rhombohedral AgV$_{3}$Hf$_{2}$ (space group R-3m) by HSEsol+SOC => density of states within about 0.2 eV of the Fermi level 0.824 states/eV per atom
orthorhombic PdPtZr$_{2}$ (space group Cmmm) by DFT (r2SCAN) => density of states within about 0.2 eV of the Fermi level 1.013 states/eV per atom, mean Fermi velocity 4.542 10⁵ m/s
orthorhombic BaSbP (space group Cmmm), at 4.5 GPa by DFT (PBEsol) (remark: doubtful) => density of states within about 0.2 eV of the Fermi level 0.281 states/eV per atom
hexagonal PuCl$_{3}$ (space group P6$_{3}$/m) by SOGGA (remark: doubtful) => density of states within about 0.2 eV of the Fermi level 2.190 states/eV per atom, spin polarisation near the Fermi level 100 %
CaAgCu4 (space group F-43m) by DFT (PBEsol) => density of states within about 0.2 eV of the Fermi level 0.495 states/eV per atom, shear modulus (Hill average) 36.76 GPa, Young's modulus (Hill average) 98.73 GPa, elastic constant C11 149.7 GPa, elastic constant C12 82.40 GPa, elastic constant C44 38.98 GPa
tetragonal Cd$_{4}$S$_{2}$SeTe (space group I-4m2), at 1.5 GPa by DFT (r2SCAN) => density of states within about 0.2 eV of the Fermi level 0.113 states/eV per atom
monoclinic RuTa$_{5}$ (space group C2/m) by DFT (LDA) => density of states within about 0.2 eV of the Fermi level 0.698 states/eV per atom
tetragonal GaInYLu (space group P4mm) by HISS+SOC (remark: doubtful) => density of states within about 0.2 eV of the Fermi level 0.355 states/eV per atom, mean Fermi velocity 6.655 10⁵ m/s
Zr4Pt2CN (space group P-3m1) by r2SCAN+SOC => density of states within about 0.2 eV of the Fermi level 0.691 states/eV per atom
Ga3Al2N4P (space group R3m), -0.5% biaxial strain in the (10-10) plane by v2-sregTM => density of states within about 0.2 eV of the Fermi level 0.070 states/eV per atom
tetragonal AlInPd$_{2}$ (space group P4/mmm) by r2SCAN-L => density of states within about 0.2 eV of the Fermi level 0.326 states/eV per atom, mean Fermi velocity 8.638 10⁵ m/s
orthorhombic VHf$_{2}$Si$_{2}$Ge (space group Cmmm) by DFT (LDA) => density of states within about 0.2 eV of the Fermi level 0.762 states/eV per atom
tetragonal Zr$_{2}$Si (space group I4/mcm) by DFT (PBEsol) => density of states within about 0.2 eV of the Fermi level 0.512 states/eV per atom
hexagonal Pt$_{3}$Fe$_{3}$Sb$_{2}$As (space group P-6) by MS0 => density of states within about 0.2 eV of the Fermi level 0.466 states/eV per atom, spin polarisation near the Fermi level -3.01 %, largest spin moment on one atom 2.751 μB
TlAlNAs (space group R3m) by WC => density of states within about 0.2 eV of the Fermi level 0.253 states/eV per atom
trigonal ScY$_{3}$C$_{2}$Te$_{2}$ (space group P3m1), on the lattice of Y3ScC2Se2 by TPSS => density of states within about 0.2 eV of the Fermi level 0.155 states/eV per atom
monoclinic Ag$_{2}$La$_{2}$O$_{5}$ (space group C2/m), -4.5% biaxial strain in the (100) plane, other dimensions held by MS0 => density of states within about 0.2 eV of the Fermi level 0.243 states/eV per atom
monoclinic HfMn$_{2}$GeN$_{4}$ (space group Cm) by DFT (PBEsol) (remark: not the ground state) => density of states within about 0.2 eV of the Fermi level 0.198 states/eV per atom, spin polarisation near the Fermi level 69.59 %, largest spin moment on one atom 3.874 μB
Hf2Sn (space group I4/mcm) by DFT (LDA) => density of states within about 0.2 eV of the Fermi level 0.400 states/eV per atom
tetragonal PdTi$_{5}$ (space group P4/mmm) by BLYP (remark: doubtful: it relaxed to a cell whose proportions differ from the given one's by over 8%) => density of states within about 0.2 eV of the Fermi level 1.525 states/eV per atom
hexagonal IrRu (space group P-6m2) by OFR2 => density of states within about 0.2 eV of the Fermi level 0.894 states/eV per atom, mean Fermi velocity 5.488 10⁵ m/s, Drude plasma energy (mean over directions) 8.112 eV, Drude plasma energy (in the basal plane) 8.170 eV, Drude plasma energy (along c) 7.995 eV, resistivity times mean free path, ρλ (mean over directions) 4.970 10⁻¹⁶ Ω m²
rock-salt TaC (space group Fm-3m), +0.8% biaxial strain in the (110) plane by HSE03+SOC => density of states within about 0.2 eV of the Fermi level 0.266 states/eV per atom, mean Fermi velocity 11.29 10⁵ m/s, energy relative to the unstrained cell 3.075 meV/atom, mean in-plane stress, positive in tension 5.570 GPa
cubic In$_{3}$CuBa (space group Pm-3m) by DFT (r2SCAN) => density of states within about 0.2 eV of the Fermi level 0.638 states/eV per atom, Drude plasma energy (mean over directions) 6.143 eV, resistivity times mean free path, ρλ (mean over directions) 10.78 10⁻¹⁶ Ω m²
Ti2InAlC (space group P4/mmm) by hybrid DFT (HSE06) => density of states within about 0.2 eV of the Fermi level 0.531 states/eV per atom